Simulation summary

W (Im-3m, no. 229), phosphorus replacing tungsten at the pure screw (1/2)⟨111⟩ dislocation, b = 1/2⟨111⟩, ξ ∥ ⟨111⟩, defect repeated periodically every 8.2 Å along the line / GGA-PBEsol / shortest interatomic distance to P in the bulk crystal: 2.71 angstrom / q_Löwdin(P), bulk: -0.11 e